First-principles data

trigonal RuCo2Si6 (space group P-3m1, no. 164), P = 10 GPa | DFT (PBE) | relative volume change -4.947 %
TaSbO5 (space group I4mm), at 10 GPa | DFT (PBEsol) | relative volume change -7.598 %
Li3Ag3PAs (space group P3m1), at 5 GPa | DFT (PBEsol) | relative volume change -6.954 %
C36 Laves phase NbCo2, P = 5 GPa | r2SCAN meta-GGA | relative volume change -1.863 %
rhombohedral ordered Hf0.8Zr0.2N (space group R-3m, no. 166), P = 15 GPa | DFT (PBEsol) | relative volume change -4.622 %
InPbTe (space group R-3m), at 3 GPa | rev-vdW-DF2 | relative volume change -9.167 %
tetragonal MgSnS2 (space group P4/nmm, no. 129), P = 2 GPa | r2SCAN+rVV10 | relative volume change -8.686 %
tetragonal Ca5OSe4 (space group I4/mmm, no. 139), P = 4 GPa | DFT (PBEsol) | relative volume change -6.294 %